First-principles data

Formula; Space group; Case; Functional; Remark; Result
InGa2BN4; Cm; at 5 GPa; PBE+D3(BJ); -; hole mass (harmonic mean over directions) 0.454 m_e
ordered W0.25Mo0.75N; P-6m2; -; LDA; -; "density 11.25 g/cm³; mean distance to the nearest neighbour 2.143 Å; lattice constant a 2.822 Å; lattice constant c 22.59 Å"
LaAgMo2O6; P4/mmm; at 8 GPa; PBE; -; density of states within about 0.2 eV of the Fermi level 0.413 states/eV per atom
KSn2Cl5; I4/mcm; at 2 GPa; HSE06; -; calculated band gap 3.74 eV
GeSiO4; Imm2; at 5 GPa; GLLB-SC; -; mean electron effective mass 0.69 m_e
PbZnSTe; P4/mmm; at 1.5 GPa; optB88-vdW; -; "density of states within about 0.2 eV of the Fermi level 0.352 states/eV per atom; mean Fermi velocity 5.429 10⁵ m/s"
TiCo; Pm-3m; +0.75% biaxial strain in the (001) plane; r2SCAN; doubtful; net magnetic moment 0.43 μB/atom
ordered Sn0.75Si0.25O2; R-3; -; MACE-MPA-0 (machine-learned potential); -; bulk modulus 233 GPa
Au2Br3; R-3c; -; PBE+D4; -; density of states within about 0.2 eV of the Fermi level 0.826 states/eV per atom
K2LiVS4; Fddd; +2% biaxial strain in the (001) plane; PBEsol; -; mean electron effective mass 1.63 m_e
NbWV2O8; P2/m; -; PET-OMat-S (machine-learned potential); doubtful: it relaxed to a cell whose proportions differ from the given one's by over 8%; lowest optical phonon at the zone centre (negative if imaginary) -145.5 cm⁻¹
IrCu3Al8; C222; +3% biaxial strain in the (001) plane, other dimensions held; PBE; doubtful; energy relative to the unstrained cell 19.95 meV/atom